Hf5CuZn4 (space group P4/mmm)
functional: MACE-MPA-0 (machine-learned potential)
lowest optical phonon at the zone centre (negative if imaginary): 49.40 cm⁻¹

RuRhPt₂Al₄ (space group P4mm)
functional: GGA-PBEsol
lowest optical phonon at the zone centre (negative if imaginary): 73.86 cm⁻¹

IrRhZnSi (space group F4̄3m)
functional: PET-MAD-S 1.6 (machine-learned potential)
lowest optical phonon at the zone centre (negative if imaginary): 171.1 cm⁻¹

MgRuCoSi (space group F4̄3m)
functional: PET-OMat-S (machine-learned potential)
lowest optical phonon at the zone centre (negative if imaginary): 200.4 cm⁻¹

LaMn₂SiN (space group Cmcm)
functional: GGA-PBEsol
remark: not the ground state
lowest optical phonon at the zone centre (negative if imaginary): 128.8 cm⁻¹

Y₃AsS₂ (space group Immm)
functional: GGA-PBEsol
lowest optical phonon at the zone centre (negative if imaginary): 103.1 cm⁻¹

KAsSeO6 (space group P312)
functional: GGA-PBEsol
lowest optical phonon at the zone centre (negative if imaginary): 105.7 cm⁻¹
mean electronic relative permittivity: 3.274
long-wavelength refractive index (mean over directions): 1.809
birefringence (extraordinary less ordinary index): -0.345

BaCa₃Se₄ (space group P4/mmm)
functional: MACE-MPA-0 (machine-learned potential)
lowest optical phonon at the zone centre (negative if imaginary): 48.39 cm⁻¹

IrPd₂Zn₅ (space group I4/mmm)
functional: PET-OMat-S (machine-learned potential)
lowest optical phonon at the zone centre (negative if imaginary): 81.86 cm⁻¹

PtPd₃Ni₄ (space group I4/mmm)
functional: GGA-PBEsol
lowest optical phonon at the zone centre (negative if imaginary): 103.4 cm⁻¹

HfZrSbAs (space group P-3m1)
functional: PET-MAD-S 1.6 (machine-learned potential)
lowest optical phonon at the zone centre (negative if imaginary): 81.33 cm⁻¹

Al₅P₂As₂Sb (space group R3m)
functional: SevenNet-l3i5 (machine-learned potential)
lowest optical phonon at the zone centre (negative if imaginary): 45.88 cm⁻¹

BaZnBiSb (space group I4/mmm)
functional: PET-OMAD-S (machine-learned potential)
lowest optical phonon at the zone centre (negative if imaginary): 21.20 cm⁻¹

Ni₆Ga₈Al (space group R3̄)
functional: GGA-PBEsol
lowest optical phonon at the zone centre (negative if imaginary): 89.02 cm⁻¹

HfZr₂NbN₄ (space group R3̄m)
functional: GGA-PBEsol
lowest optical phonon at the zone centre (negative if imaginary): 110.3 cm⁻¹

Ba₂Sr₂Ca₃ (space group P1̄)
functional: PET-OMAD-S (machine-learned potential)
lowest optical phonon at the zone centre (negative if imaginary): 32.64 cm⁻¹

Mn2TiS4 (space group Cm)
functional: r²SCAN
remark: doubtful
lowest optical phonon at the zone centre (negative if imaginary): 96.09 cm⁻¹

PdAu₂In₆ (space group Immm)
functional: GGA-PBEsol
lowest optical phonon at the zone centre (negative if imaginary): 46.20 cm⁻¹

Ta2NbW5 (space group I4/mmm)
functional: PET-MAD-S 1.6 (machine-learned potential)
lowest optical phonon at the zone centre (negative if imaginary): 114.0 cm⁻¹

Ti₂PdN (space group P6₃/mmc)
functional: PET-MAD-S 1.6 (machine-learned potential)
lowest optical phonon at the zone centre (negative if imaginary): 59.68 cm⁻¹

CoPd4Ni3 (space group P3m1)
functional: GGA-PBEsol
lowest optical phonon at the zone centre (negative if imaginary): 40.96 cm⁻¹

W₂SnS₄Se₂ (space group Cm)
functional: PET-MAD-S 1.6+D3(BJ) (machine-learned potential)
lowest optical phonon at the zone centre (negative if imaginary): 66.82 cm⁻¹

VGaO3 (space group P63/mmc)
functional: GGA-PBEsol
lowest optical phonon at the zone centre (negative if imaginary): 100.1 cm⁻¹

InSnSb (space group P3m1)
functional: GGA-PBEsol
lowest optical phonon at the zone centre (negative if imaginary): 85.05 cm⁻¹

Hf₅TiN₅ (space group C2/m)
functional: PET-OMAD-S (machine-learned potential)
lowest optical phonon at the zone centre (negative if imaginary): 118.8 cm⁻¹

Nb₅Mo₄ (space group I4/mmm)
functional: SevenNet-l3i5 (machine-learned potential)
lowest optical phonon at the zone centre (negative if imaginary): 95.24 cm⁻¹

YScSb₂ (space group Pmmn)
functional: GGA-PBEsol
lowest optical phonon at the zone centre (negative if imaginary): 60.21 cm⁻¹

BaMgAu₂ (space group R3̄m)
functional: GGA-PBEsol
lowest optical phonon at the zone centre (negative if imaginary): 68.69 cm⁻¹

AgCuF₆ (space group R3̄)
functional: GGA-PBEsol
lowest optical phonon at the zone centre (negative if imaginary): 86.40 cm⁻¹

Fe₂Rh₆B (space group Fm3̄m)
functional: r²SCAN
lowest optical phonon at the zone centre (negative if imaginary): 77.11 cm⁻¹

Zr₅Fe₄Co (space group P4/mmm)
functional: GGA-PBEsol
lowest optical phonon at the zone centre (negative if imaginary): 49.66 cm⁻¹

BaPdSiGe2 (space group I4mm)
functional: MACE-MPA-0 (machine-learned potential)
lowest optical phonon at the zone centre (negative if imaginary): 92.94 cm⁻¹